Simulation summary

6-cation-layer rutile (P42/mnm) TiO<sub>2</sub>(110) slab in vacuum, (2×1) surface supercell, unpassivated, 2 Sc_Ti + 1 V_O per 38 Å², dopants in the central layers by PBEsol on r²SCAN+rVV10 geometries (remark: not checked against measurements) => solution energy (taking up bixbyite Sc2O3 and giving off rutile TiO2) 1.029 eV per Sc, absolute change on doping in the vacuum-level difference between the two faces 0.11 eV
isolated slab with 6 metal-atom layers built from bulk P21/c Hf<sub>0.5</sub>Zr<sub>0.5</sub>O<sub>2</sub> in the (001) orientation, Hf–Zr plane-alternated film, 2×1 periodicity, bare, 2 Sc_Hf and 1 V_O per cell of area 53 Å², dopants in the surface cation layer on the lower-vacuum-level side of the undoped film by r²SCAN on r²SCAN+rVV10 geometries (remark: not checked against measurements) => Sc doping energy relative to bixbyite Sc<sub>2</sub>O<sub>3</sub> as reactant and monoclinic HfO<sub>2</sub> as product -0.132 eV per Sc, doping-induced change in the vacuum-level step (face with the higher undoped vacuum level minus face with the lower) 0.23 eV